Calculated properties

With PBEsol, we obtain for Ga4MgAgLa [P4/mmm] a calculated bandgap energy of 0.00 eV. Calculations on 1T-hafnium disulfide (+1.5% (0001) biaxial strain) with HSE06+D3(BJ) yield a calculated bandgap energy of 1.65 eV. In experiments on unstrained HfS2 (P-3m1), the band gap is 1.96 eV. With WC, we obtain for ZnLiRbO2 [P3m1] a calculated bandgap energy of 1.74 eV. With sX-LDA, we obtain for PbGaIO6 [P312] a calculated bandgap energy of 2.89 eV. Calculations on RbBa2TaO5 [Immm] (+1.6% biaxial strain in the (010) plane) with r2SCANh yield a calculated bandgap energy of 4.38 eV. With M06-SX, we obtain for Y2MgSe4 [R-3m] a calculated bandgap energy of 2.61 eV. Calculations on GaTaTiC [P-3m1] (constrained to the HfTaGaC lattice) with PBEsol+DMFT yield a calculated bandgap energy of 0.00 eV. With HSE06, we obtain for Mg2Cd2Te3S [Pm] a calculated bandgap energy of 2.25 eV. With PBEsol+DMFT, we obtain for Ni5In [P-62m] (on the lattice of Cu5In) a calculated bandgap energy of 0.00 eV. Calculations on Mo3NbTa2C3 [P3m1] with HSE06 yield a calculated bandgap energy of 0.00 eV. With HSE06, we obtain for Pd3Sn [I4/mmm] a calculated bandgap energy of 0.00 eV. With r2SCAN+rVV10, we obtain for tantala (Ta2O5) [Cmmm] (+2.4% (100) biaxial strain) a calculated bandgap energy of 2.64 eV. Measurements on unstrained Ta2O5 (phase not stated) find a band gap of 3.9 eV. Calculations on tungsten digermanide (WGe2) [I4/mmm] (-1% (001) biaxial strain) with HSE06 yield a calculated bandgap energy of 0.00 eV. With HLE16, we obtain for TlNa2PO4 [I-42m] a calculated bandgap energy of 5.25 eV. Calculations on rhodium monophosphide (RhP) [Cmcm] with HSE06 yield a calculated bandgap energy of 0.00 eV. In experiments on RhP (phase not stated), the band gap is 0 eV (a metal, no gap). Calculations on hexagonal GaInO3 with HSE06 yield a calculated bandgap energy of 3.28 eV. When GaInO3 (β-Ga2O3 type, C2/m) is measured, the band gap is 3.3 eV (approximate).